Calculated properties

DFT (PBEsol) run on Nb self-diffusion along the Σ3 (112)[1-10] symmetric tilt grain boundary in bcc Nb (remark: the same calculation in r2SCAN missed its lab check) finished: activation energy for diffusion along [1-10] (including any defect formation energy) = 3.15 eV, activation energy for diffusion along [11-1] (including any defect formation energy) = 2.93 eV